Computed values

[GGA-PBEsol] CrB-type CaSi, (0 0 1) face, 7.8-Å-thick slab (remark: doubtful: it includes the strain energy of another functional's geometry): surface formation energy = 0.96 J m-2
[HSE06@PBE] N-phase NaNbO3, (11-20) face, 11.0-Å-thick slab: EA = 3.24 eV
[GGA-PBE] ClTl (space group Fm-3m, No. 225), (0 0 1) face, 6.5-Å-thick slab: valence band maximum below the vacuum level = 5.64 eV
[MACE-MPA-0 (machine-learned potential)] AlInN6Sc2Y2 (space group P2/m, No. 10): ΔE_f = -1.25 eV atom⁻¹
[GGA-PBEsol] AsIn2P (space group R-3m, No. 166), (11-20) face, 3.9-Å-thick slab: surface formation energy = 0.56 J m-2
[PBE+D3] KAlTe2 (space group I4/mcm), (101) surface, 10.7 Å film: valence band maximum below the vacuum level = 4.75 eV
[GFN1-xTB (tight binding)] GeSi5Sn2 (space group P3m1, No. 156): G_Hill = 27.74 GPa, isotropic Young's modulus in the Voigt–Reuss–Hill (VRH) scheme = 73.14 GPa, C11 = 99.77 GPa, C12 = 49.20 GPa, C13 = 42.42 GPa, C33 = 140.3 GPa
[GGA-PBEsol] CoFeNi (space group Imm2, No. 44), (0 1 0) face, 3.5-Å-thick slab: magnetic moment per atom = 1.82 μ_B/atom
[DFT-LDA] LaSbTe (space group P4/nmm), (100) surface, 4.4 Å film (remark: doubtful: it includes the strain energy of another functional's geometry): surface formation energy = 0.70 J m-2
[GGA-PBE] GeSiV6 (space group Pm-3, No. 200), neutral Vac_Si center, 32-atom supercell, elemental reference states: formation energy = 5.02 eV
[PW91] S4SnV (space group C2/m, No. 12), nanosheet, 1-layer slab: N(E) within ~0.2 eV of E_F = 0.459 states/eV per atom, spin polarization near the Fermi level = 56.63 %, max. atomic spin moment m_s = 0.700 μ_B
[r²SCAN] Al6S2SeTe3, nanosheet: average nearest-neighbour interatomic distance = 2.502 Å, thickness excluding van der Waals radii = 4.998 Å, a-axis length = 6.696 Å, mean interatomic distance between selenium and its 3 nearest neighbouring atoms = 2.523 Å, mean interatomic distance between sulfur and its 3 nearest neighbouring atoms = 2.386 Å
[GGA-PBEsol] ScAu2 (space group I4/mmm), Ti substituting for Sc, 1 in 9: N(E) within ~0.4 eV of E_F = 0.360 states/eV per atom
[GGA-PBE] GeNiPdSi (space group Pmn21, No. 31), (0 1 0) face, 10.9-Å-thick slab (remark: doubtful: it includes the strain energy of another functional's geometry): surface formation energy = 1.26 J m-2
[r²SCAN] hexagonal MoSi2, Sn_Mo center, 1-in-9 replacement: substitutional energy = 7.15 eV
[PET-OMAD-S (machine-learned potential)] AlCu (space group R-3m), neutral Al-on-Cu antisite, 32-atom cell, Al-rich: formation energy = 0.14 eV
[SevenNet-0 (machine-learned potential)] Nb3HfO8 (space group Immm), N substituting for O (site 3 of 5), 1 in 16: substitutional energy = 3.02 eV
[r²SCAN+D3(BJ)] HfS4Zr (space group P2/m, No. 10), Sb_Hf center, 1-in-4 replacement: a-axis length = 5.848 Å, lattice constant b = 3.659 Å, lattice constant c = 6.351 Å, average distance from the impurity site to the 6 nearest atoms = 2.586 Å, ΔV/V (per-atom volumes) = 0.974 %
[GGA-PBE] CoINiSb (space group P3m1, No. 156), (11-20) face, 7.8-Å-thick slab: N(E) within ~0.2 eV of E_F = 0.897 states/eV per atom
[GGA-PBE] anti-rutile NTi2, (0 0 1) face, 4.6-Å-thick slab: average nearest-neighbour interatomic distance = 1.965 Å, film thickness measured between the outermost atomic centers = 3.098 Å, separation of the closest pair of atoms = 1.910 Å
[GGA-PBEsol] CoCuAl2 (space group P4/mmm), neutral Co vacancy, 32-atom cell (remark: doubtful): net magnetic moment of the simulation cell (spin only) = 0.003 μ_B
[GGA-PBE] BiNaO2 (space group I41/amd, No. 141): ΔE_f = -1.34 eV atom⁻¹
[DFT-LDA] 4H-S2Sn, nanosheet, 1-layer slab: EA = 5.44 eV [experiment: S2Sn (P-3m1): electron affinity = 4.16 eV (single crystal, 300 K, slight surface contamination, possible band bending, XPS and IPES)]
[MACE-MPA-0+D3(BJ) (machine-learned potential)] HfO8Si2Zr (space group I-4m2, No. 119), neutral V_Si center (site 1 of 2), 36-atom supercell, elemental reference states: formation energy = 14.74 eV
[GGA-PBE] β-NOTa (space group P21/c, No. 14), (0 0 1) face, 7.7-Å-thick slab: valence band maximum below the vacuum level = 6.84 eV
[WC] α-N4Si3 (space group P31c, No. 159), Sb_Si center (site 2 of 2), 1-in-12 replacement (remark: doubtful: it includes the strain energy of another functional's geometry): substitutional energy = 7.09 eV
[r²SCAN] CSTl2V (space group P-6m2, No. 187), (11-20) face, 6.9-Å-thick slab (remark: doubtful: it includes the strain energy of another functional's geometry): surface formation energy = 0.31 J m-2
[AM05] CSi3Sn2 (space group Imm2, No. 44): N(E) within ~0.2 eV of E_F = 0.127 states/eV per atom
[DFT-LDA] FeIP (space group Pmn21, No. 31), neutral V_P center, 24-atom supercell, elemental reference states (remark: doubtful: it includes the strain energy of another functional's geometry): formation energy = 3.13 eV
[GGA-PBEsol] SnSi2 (space group Imma) (remark: doubtful): N(E) within ~0.2 eV of E_F = 0.117 states/eV per atom
[MEAM (force field)] FeMnNi2 (space group P4mm, No. 99): bulk modulus = 166 GPa
[r²SCAN] HLiO, neutral V_O center in a sheet, 24-atom supercell, elemental reference states: formation energy = 4.23 eV